{"formula": "GaTa6Sb", "sg": "Pm-3", "case": "neutral vacancy on the Ga sublattice (V_Ga), 32-site supercell, all Δμ = 0 relative to the elemental phases", "xc": "r²SCAN+SOC", "remark": "doubtful: it includes the strain energy of another functional's geometry", "formation energy [eV]": 4.7}
{"formula": "Al3RhIr2Zr3", "sg": "P31m", "case": "neutral vacancy on the Ir sublattice (V_Ir), 27-site supercell, all Δμ = 0 relative to the elemental phases", "xc": "TM", "remark": "doubtful: it includes the strain energy of another functional's geometry", "formation energy [eV]": 2.6}